Computed values

PbSn2Si2 (space group R3m, No. 160)
functional: SevenNet-0 (machine-learned potential)
mean atomic volume: 31 Å³ per atom